First-principles data

According to optPBE-vdW, CrPd3 (Fmmm) has a DOS near E$_F$ (about ±0.4 eV) of 1.160 states/eV per atom and a largest local spin magnetic moment μ$_{spin}$ of 3.041 Bohr magnetons.

At the optB88-vdW level, a Ni substitutional on Pd (Ni$_{Pd}$) in In$_4$PdSr (No. 11) (sublattice concentration 1/4) shows a DOS near E$_F$ (about ±0.4 eV) of 0.414 states/eV per atom.

According to r2SCAN, neutral antisite Mn on the Ga sublattice (Mn$_{Ga}$) in GaMnSi (No. 139) (supercell size: 30 atoms) has a DOS near E$_F$ (about ±0.4 eV) of 0.507 states/eV per atom, a spin polarization P close to the Fermi level of -5.00 %, a total spin magnetic moment of the cell of 4.827 Bohr magnetons and a largest local spin magnetic moment μ$_{spin}$ of 3.933 Bohr magnetons.

At the HISS level, α-Nb$_2$C (No. 62) shows a DOS near E$_F$ (about ±0.4 eV) of 0.192 states/eV per atom.

At the HSE06+D3(BJ) level, ordered SnS$_{1.5}$Te$_{0.5}$ (No. 156) shows a DOS near E$_F$ (about ±0.4 eV) of 0.147 states/eV per atom.

At the PBEsol level, a neutral Pt-on-La antisite (next to 3 Au and 10 Zn) in La2PtAuZn4 (Amm2) (32-atom cell) shows a DOS near E$_F$ (about ±0.4 eV) of 0.526 states/eV per atom.

At the r2SCAN level, GaSc$_3$O (No. 47) shows a DOS near E$_F$ (about ±0.4 eV) of 0.513 states/eV per atom, a polycrystalline shear modulus in the Voigt-Reuss-Hill approximation of 35.32 GPa, a Young's modulus (Voigt–Reuss–Hill average) of 94.70 GPa, a Poisson's ratio (Hill) of 0.341, a polycrystalline longitudinal sound velocity of 5.787 km s⁻¹ and a polycrystalline transverse sound velocity of 2.845 km s⁻¹.

At the vdW-DF3-opt1 level, Zn$_9$Zr$_2$Y (No. 166) shows a DOS near E$_F$ (about ±0.4 eV) of 0.678 states/eV per atom.

According to PBEsol, a neutral Ag vacancy (V$_{Ag}$) in ZnAg$_2$La$_5$ (No. 140) (supercell size: 32 atoms) has a DOS near E$_F$ (about ±0.4 eV) of 1.207 states/eV per atom.

At the rVV10 level, ordered TaMoS$_{2.5}$Se$_{1.5}$ (No. 156) shows a DOS near E$_F$ (about ±0.4 eV) of 0.389 states/eV per atom.

According to HSE06, a Sr substitutional on Ba (Sr$_{Ba}$) in RuBa$_2$LiO$_6$ (No. 225) (sublattice concentration 1/8) has a DOS near E$_F$ (about ±0.4 eV) of 0.048 states/eV per atom, a spin polarization P close to the Fermi level of 90.53 %, a total spin magnetic moment of the cell of 4 Bohr magnetons and a largest local spin magnetic moment μ$_{spin}$ of 0.581 Bohr magnetons.

At the HSEsol level, a Ru substitutional on Ti (Ru$_{Ti}$) in Heusler AlCu$_2$Ti (sublattice concentration 1/8) shows a DOS near E$_F$ (about ±0.4 eV) of 0.347 states/eV per atom.

According to r2SCAN, a neutral Nb vacancy (V$_{Nb}$) (next to 1 Ga, 2 Nb and 3 Sn) in Sn$_3$Ga$_3$Nb$_{10}$ (No. 1) (supercell size: 32 atoms) has a DOS near E$_F$ (about ±0.4 eV) of 0.586 states/eV per atom.

At the r²SCAN+rVV10 level, Pb substituting for Ge (next to 6 Fe and 3 Mn) in MnFeGe (P31m) (1 in 9) shows a DOS near E$_F$ (about ±0.4 eV) of 0.518 states/eV per atom, a spin polarization P close to the Fermi level of -52.91 % and a largest local spin magnetic moment μ$_{spin}$ of 3.459 Bohr magnetons.

According to rev-vdW-DF2, Ir$_8$Mo$_{23}$Ta (No. 119) has a DOS near E$_F$ (about ±0.4 eV) of 1.057 states/eV per atom.

At the r²SCAN+SOC level, a W substitutional on vanadium (W$_{V}$) in VTi$_3$C$_2$N$_2$ (No. 123) (sublattice concentration 1/4) shows a DOS near E$_F$ (about ±0.4 eV) of 0.419 states/eV per atom.